Calculated properties

Compound, Symmetry, Method, Incompressibility [GPa]
Li2MgZnH6, R3, GGA-PBEsol, 46